DFT results

Calculations on Ni3In2 (space group P63/mmc) with DFT-r2SCAN yield a length of lattice vector a of 5.216 angstrom, a unit-cell edge length c of 12.80 angstrom, a volumetric mass density of 8.931 g/cm³, an average nearest-neighbour interatomic distance of 2.579 angstrom and a minimum nearest-neighbour distance of 2.549 angstrom.
With DFT-HSE06, we obtain for a hexagonal MgV4AlC2(11-20) slab (space group P-6m2, no. 187) (7.3 Å thin film) (remark: doubtful: it includes the strain energy of another functional's geometry) a surface energy per unit area of 2.68 J/m².